Calculated properties

RbAu (Fm-3m) (on the lattice of CsAu) was studied in r2SCAN meta-GGA (remark: without LO-TO splitting), where its highest zone-center phonon frequency equals 51 cm⁻¹.
Ag5Sn (P2/m) was studied in SCAN+rVV10, where its volume equals 18 Å³ per atom.
Within r2SCAN meta-GGA, Y3Mg2In (#123) is found to have a density of 4.377 g/cm³, a mean distance to the nearest neighbour of 3.271 Å, a lattice constant a of 3.803 Å, a lattice constant c of 11.28 Å and a mean distance from the Mg site to its 8 nearest neighbours of 3.288 Å.
Within DFT (PBEsol), AgAuAl2O4 (#187) (at 5 GPa) is found to have a volume of 11 Å³ per atom.
Pb2SnSe2Te (#164) (+4.5% biaxial strain in the (10-10) plane) was studied in rev-vdW-DF2, where its lowest optical phonon at the zone centre (negative if imaginary) equals -59.90 cm⁻¹.
Within r2SCAN meta-GGA, Sn3SiO8 (#148) (remark: doubtful: two programs disagree under PBEsol) is found to have a mean lattice thermal conductivity at 300 K of 8.209 W/(m K), a lattice thermal conductivity across the c axis at 300 K of 7.956 W/(m K), a lattice thermal conductivity along the c axis at 300 K of 8.715 W/(m K) and a mean lattice thermal conductivity at 300 K with a single isotope of each element of 8.374 W/(m K).
Ni2CuSn (#139) (+2% biaxial strain in the (001) plane) was studied in PET-MAD-S 1.6 (machine-learned potential), where its energy relative to the unstrained cell equals 2.400 meV/atom and its mean in-plane stress, positive in tension equals 1.234 GPa.
Pb5S3Se2 (R-3m) (-4.5% uniaxial strain along [0001], other dimensions held) was studied in CAM-B3LYP, where its calculated smallest direct gap equals 2.994 eV, its energy relative to the unstrained cell equals 15.63 meV/atom and its uniaxial stress, positive in tension equals -3.969 GPa.
silver metaborate (#122) was studied in r2SCANh, where its calculated band gap equals 2.6 eV.
Within N12, PbCdSn2Se4 (#47) (+2.25% shear strain between [100] and [010]) is found to have a lowest optical phonon at the zone centre (negative if imaginary) of -56.65 cm⁻¹.
Within DFT (PBEsol), Pb3Sn2S4Se (R3m) (+1.6% biaxial strain in the (0001) plane) is found to have a volume of 26 Å³ per atom.
Tl4AgBr3I2 (C2/m) was studied in HSE06 hybrid DFT, where its calculated band gap equals 2.9 eV.
Within r2SCAN meta-GGA, half-Heusler HfPtGe (at 15 GPa) is found to have a calculated smallest direct gap of 2.317 eV.
Within r2SCAN meta-GGA, Ba2SrPbSe4 (#10) is found to have a lattice constant a of 7.870 Å, a lattice constant b of 4.556 Å, a lattice constant c of 7.896 Å, a density of 5.508 g/cm³, a mean distance to the nearest neighbour of 3.190 Å and a β of the conventional cell of 109.5 °.
Within PET-MAD-S 1.6 (machine-learned potential), Cu2In2B (#71) is found to have a shear modulus (Hill average) of 11.74 GPa, a Young's modulus (Hill average) of 33.65 GPa, a Poisson's ratio (Hill average) of 0.433, a longitudinal speed of sound in a polycrystal of 3.525 km/s, a transverse speed of sound in a polycrystal of 1.210 km/s and an elastic Debye temperature of 165.3 K.
Within r2SCAN meta-GGA, NiRhAl2 (#160) is found to have a density of states within about 0.2 eV of the Fermi level of 0.568 states/eV per atom and a mean Fermi velocity of 4.169 10⁵ m/s.
HfNbSiN (R3m) was studied in MACE-MPA-0 (machine-learned potential), where its shear modulus (Hill average) equals 51.27 GPa, its Young's modulus (Hill average) equals 138.7 GPa, its elastic constant C11 equals 219.1 GPa, its elastic constant C12 equals 104.8 GPa, its elastic constant C13 equals 135.9 GPa and its elastic constant C33 equals 224.2 GPa.
CdSnS2 (#12) (+2.4% biaxial strain in the (001) plane) was studied in CHGNet 0.3.0 (machine-learned potential) (remark: without LO-TO splitting), where its highest zone-center phonon frequency equals 206 cm⁻¹.
Within r2SCAN meta-GGA, ZrVAl2 (#123) (on the lattice of TiVAl2) is found to have a density of states within about 0.2 eV of the Fermi level of 0.532 states/eV per atom, a mean Fermi velocity of 4.552 10⁵ m/s, a Drude plasma energy (mean over directions) of 5.123 eV, a Drude plasma energy (in the basal plane) of 5.028 eV, a Drude plasma energy (along c) of 5.309 eV and a resistivity times mean free path, ρλ (mean over directions) of 10.76 10⁻¹⁶ Ω m².
Sr2CaAu (#99) was studied in DFT (PBEsol), where its density of states within about 0.2 eV of the Fermi level equals 0.855 states/eV per atom, its shear modulus (Hill average) equals 13.43 GPa, its Young's modulus (Hill average) equals 33.95 GPa, its elastic constant C11 equals 50.96 GPa, its elastic constant C12 equals 10.17 GPa and its elastic constant C13 equals 14.20 GPa.
MgCd2S3 (#164) (-1% biaxial strain in the (0001) plane) was studied in r2SCAN meta-GGA, where its strain normal to the (0001) plane equals 0.773 %.
Ga2Al2P3Sb (#38) was studied in r2SCAN meta-GGA, where its hole mass (harmonic mean over directions) equals 0.216 m_e.
Within DFT (PBEsol), TaNi (#129) is found to have an elastic constant C13 of 180.9 GPa, an elastic constant C33 of 343.1 GPa, an elastic constant C44 of 110.6 GPa, a Drude plasma energy (mean over directions) of 4.886 eV, a Drude plasma energy (in the basal plane) of 5.217 eV and a Drude plasma energy (along c) of 4.147 eV.
Within r2SCAN meta-GGA, HfTiSi (#129) (+2.4% uniaxial strain along [110], other dimensions held) is found to have a density of states within about 0.2 eV of the Fermi level of 0.782 states/eV per atom, an energy relative to the unstrained cell of 7.265 meV/atom and a uniaxial stress, positive in tension of 5.685 GPa.
Within HSE06+D3(BJ), Sb4O2S2TeSe (#8) is found to have a lowest optical phonon at the zone centre (negative if imaginary) of 24.58 cm⁻¹.
CsNaPdH2 (#107) (+1.5% biaxial strain in the (001) plane, other dimensions held) was studied in r2SCAN meta-GGA (remark: doubtful), where its mean electronic relative permittivity equals 6.290 and its long-wavelength refractive index (mean over directions) equals 2.508.
D019 WCo3 (P63/mmc) (-3% biaxial strain in the (10-10) plane) was studied in r2SCAN meta-GGA, where its calculated band gap equals 0.0 eV.
SnGe (P3m1) was studied in DFT-LDA, where its volume equals 27 Å³ per atom.
CsCl-type NiMn (+1.6% uniaxial strain along [110]) was studied in r2SCAN meta-GGA, where its calculated band gap equals 0.0 eV. When unstrained NiMn (L1_0, P4/mmm) is measured, the band gap is 0 eV (a metal, no gap).
Within r2SCAN meta-GGA, TiGe2O6 (#162) (on the lattice of ZrGe2O6) is found to have a calculated smallest direct gap of 2.464 eV.
Ni3PtSi8 (#221) was studied in r2SCAN meta-GGA, where its volume equals 14 Å³ per atom.
Within HSE06 hybrid DFT, Ga3AlN3Sb (#38) is found to have a volume of 15 Å³ per atom.